First-principles data

Crystal & Space group & Functional & Result \\
\hline
Cd6HgSeTe6 & R3m & PET-OMat-S+D3(BJ) (machine-learned potential) & VRH shear modulus G 11.04 GPa; Young's modulus (Voigt–Reuss–Hill average) 30.28 GPa; elastic modulus C11 58.04 GPa; elastic modulus C12 31.45 GPa; elastic modulus C13 27.75 GPa; elastic modulus C33 64.32 GPa \\
RaSrPd2O6 & P3m1 & PET-MAD-S 1.6 (machine-learned potential) & VRH shear modulus G 31.50 GPa; Young's modulus (Voigt–Reuss–Hill average) 82.79 GPa; maximum zone-centre phonon frequency ω_max of the modelled cell 605.0 cm⁻¹; Voigt-Reuss-Hill Poisson ratio ν_VRH 0.314 \\
AuBO2 & Cc & DFT (PBEsol) & VRH shear modulus G 13.92 GPa; Young's modulus (Voigt–Reuss–Hill average) 35.56 GPa; Voigt-Reuss-Hill Poisson ratio ν_VRH 0.277; polycrystalline longitudinal sound velocity 2.527 km/s; transverse acoustic velocity vT in polycrystalline form 1.403 km/s \\
CuAg5 & Pmmm & EAM (force field) & VRH shear modulus G 33.52 GPa; Young's modulus (Voigt–Reuss–Hill average) 91.45 GPa; Voigt-Reuss-Hill Poisson ratio ν_VRH 0.364; polycrystalline longitudinal sound velocity 3.924 km/s; transverse acoustic velocity vT in polycrystalline form 1.815 km/s; Debye temperature from elastic wave velocities 239.6 K \\
Zn5Cd2BeSe8 & R3m & MACE-MPA-0 (machine-learned potential) & VRH shear modulus G 21.74 GPa; Young's modulus (Voigt–Reuss–Hill average) 57.53 GPa; elastic modulus C11 87.48 GPa; elastic modulus C12 39.03 GPa; elastic modulus C13 31.99 GPa; elastic modulus C33 106.8 GPa \\
Sr6ZrO8 & Fm-3m & DFT (PBEsol) & VRH shear modulus G 58.39 GPa; Young's modulus (Voigt–Reuss–Hill average) 144.8 GPa; elastic modulus C11 175.3 GPa; elastic modulus C12 51.81 GPa; elastic modulus C44 56.26 GPa \\
SnAu6Sb & Fm-3m & PET-OMat-S (machine-learned potential) & VRH shear modulus G 5.99 GPa; Young's modulus (Voigt–Reuss–Hill average) 17.61 GPa; elastic modulus C11 117.2 GPa; elastic modulus C12 83.43 GPa; elastic modulus C44 2.47 GPa; Voigt-Reuss-Hill Poisson ratio ν_VRH 0.469 \\
Sc2S2Se & Immm & PET-MAD-S 1.6 (machine-learned potential) & VRH shear modulus G 38.56 GPa; Young's modulus (Voigt–Reuss–Hill average) 94.17 GPa; Voigt-Reuss-Hill Poisson ratio ν_VRH 0.221; polycrystalline longitudinal sound velocity 5.643 km/s; transverse acoustic velocity vT in polycrystalline form 3.377 km/s; Debye temperature from elastic wave velocities 391.8 K \\
AlZr6Sn & P-6m2 & PET-OMAD-S (machine-learned potential) & VRH shear modulus G 39.54 GPa; Young's modulus (Voigt–Reuss–Hill average) 104.9 GPa; elastic modulus C11 146.8 GPa; elastic modulus C12 90.39 GPa; elastic modulus C13 63.76 GPa; elastic modulus C33 178.3 GPa \\
Cd4MgTe5 & I-4 & PET-OMat-S (machine-learned potential) & VRH shear modulus G 12.52 GPa; Young's modulus (Voigt–Reuss–Hill average) 33.53 GPa; elastic modulus C11 48.27 GPa; elastic modulus C12 26.21 GPa; elastic modulus C13 29.80 GPa; elastic modulus C33 44.55 GPa \\
NaKRbAs & F-43m & DFT-LDA & VRH shear modulus G 9.48 GPa; Young's modulus (Voigt–Reuss–Hill average) 24.98 GPa; elastic modulus C11 36.46 GPa; elastic modulus C12 15.86 GPa; elastic modulus C44 8.98 GPa \\
BaHfSb2O8 & P-3m1 & DFT (PBEsol) & VRH shear modulus G 23.65 GPa; Young's modulus (Voigt–Reuss–Hill average) 62.99 GPa; elastic modulus C11 119.8 GPa; elastic modulus C12 74.45 GPa; elastic modulus C13 25.77 GPa \\
MgNb2O2F8 & C2/m & HSE06+D3(BJ) & VRH shear modulus G 10.76 GPa; Young's modulus (Voigt–Reuss–Hill average) 28.15 GPa; maximum zone-centre phonon frequency ω_max of the modelled cell 1075 cm⁻¹; Voigt-Reuss-Hill Poisson ratio ν_VRH 0.307 \\
CdK2SiO4 & I-4 & DFT (PBEsol) & VRH shear modulus G 17.83 GPa; Young's modulus (Voigt–Reuss–Hill average) 48.29 GPa; elastic modulus C11 122.6 GPa; elastic modulus C12 32.77 GPa; elastic modulus C13 53.03 GPa \\
Ta2Mo3 & R-3m & PET-OMat-S (machine-learned potential) & VRH shear modulus G 88.58 GPa; Young's modulus (Voigt–Reuss–Hill average) 235.6 GPa; elastic modulus C11 344.3 GPa; elastic modulus C12 168.5 GPa; elastic modulus C13 183.0 GPa; elastic modulus C33 316.0 GPa \\
L12 TiNi3 & Pm-3m & EAM (force field) & VRH shear modulus G 60.05 GPa; Young's modulus (Voigt–Reuss–Hill average) 157.8 GPa; elastic modulus C11 183.9 GPa; elastic modulus C12 119.5 GPa; elastic modulus C44 91.02 GPa; Voigt-Reuss-Hill Poisson ratio ν_VRH 0.314 \\
HgZn2SeTe2 & Cm & Stillinger-Weber (force field) & VRH shear modulus G 21.85 GPa; Young's modulus (Voigt–Reuss–Hill average) 58.23 GPa; Voigt-Reuss-Hill Poisson ratio ν_VRH 0.333; polycrystalline longitudinal sound velocity 3.639 km/s; transverse acoustic velocity vT in polycrystalline form 1.822 km/s; Debye temperature from elastic wave velocities 200.4 K \\
ZnSrBaSeO6 & F-43m & MACE-MPA-0+D3(BJ) (machine-learned potential) & VRH shear modulus G 66.99 GPa; Young's modulus (Voigt–Reuss–Hill average) 171.9 GPa; maximum zone-centre phonon frequency ω_max of the modelled cell 621.1 cm⁻¹; Voigt-Reuss-Hill Poisson ratio ν_VRH 0.283; polycrystalline longitudinal sound velocity 5.983 km/s; transverse acoustic velocity vT in polycrystalline form 3.291 km/s \\
Ru5V & Cmmm & MACE-MPA-0 (machine-learned potential) & VRH shear modulus G 143.7 GPa; Young's modulus (Voigt–Reuss–Hill average) 369.0 GPa; Voigt-Reuss-Hill Poisson ratio ν_VRH 0.284; polycrystalline longitudinal sound velocity 6.569 km/s; transverse acoustic velocity vT in polycrystalline form 3.606 km/s; Debye temperature from elastic wave velocities 497.3 K \\
Cs3RbPd2Se4 & C2 & PET-OMAD-S+D3(BJ) (machine-learned potential) & VRH shear modulus G 14.76 GPa; Young's modulus (Voigt–Reuss–Hill average) 38.66 GPa; maximum zone-centre phonon frequency ω_max of the modelled cell 240.6 cm⁻¹; Voigt-Reuss-Hill Poisson ratio ν_VRH 0.309; polycrystalline longitudinal sound velocity 3.019 km/s; transverse acoustic velocity vT in polycrystalline form 1.587 km/s \\
MgSr4AsP7 & Cm & DFT (PBEsol) & VRH shear modulus G 31.63 GPa; Young's modulus (Voigt–Reuss–Hill average) 78.37 GPa; maximum zone-centre phonon frequency ω_max of the modelled cell 474.8 cm⁻¹; ΔH_mix relative to Sr5AsP7 (Cm) and Mg5AsP7 (Cm) 8.096 meV atom⁻¹; Voigt-Reuss-Hill Poisson ratio ν_VRH 0.239; polycrystalline longitudinal sound velocity 5.130 km/s \\
TaNaN2 & I-42d & PET-MAD-S 1.6 (machine-learned potential) & VRH shear modulus G 32.60 GPa; Young's modulus (Voigt–Reuss–Hill average) 83.19 GPa; elastic modulus C11 110.2 GPa; elastic modulus C12 29.77 GPa; elastic modulus C13 51.41 GPa; elastic modulus C33 73.74 GPa \\
GaAl2PN2 & P3m1 & PET-OMAD-S (machine-learned potential) & VRH shear modulus G 66.45 GPa; Young's modulus (Voigt–Reuss–Hill average) 171.9 GPa; elastic modulus C11 227.7 GPa; elastic modulus C12 100.6 GPa; elastic modulus C13 72.03 GPa; elastic modulus C33 304.7 GPa \\
PdRb2S2 & Immm & DFT (PBEsol) & VRH shear modulus G 17.77 GPa; Young's modulus (Voigt–Reuss–Hill average) 45.71 GPa; Voigt-Reuss-Hill Poisson ratio ν_VRH 0.286; polycrystalline longitudinal sound velocity 3.659 km/s; transverse acoustic velocity vT in polycrystalline form 2.003 km/s \\